DFT results

Calculations on a (100) slab of Ba$_{2}$CdBi$_{2}$ [Cmc2$_{1}$] (5.0 Å thick film) with MACE-MPA-0 (machine-learned potential) yield a specific surface energy of 0.5 J/m2.